formula & symmetry & functional & calculated VBM–CBM gap [eV] \\
\hline
NiAlAs & F-43m & HSE06 & 0.00 \\
orthorhombic SrBi$_{2}$Se$_{4}$ & No. 63 & r2SCAN+rVV10 & 0.97 \\
monoclinic Na$_{3}$TiV$_{3}$O$_{8}$ & No. 12 & HSE06 & 2.34 \\
orthorhombic Y$_{3}$Ni$_{3}$Zn$_{8}$ & No. 71 & r2SCAN & 0.00 \\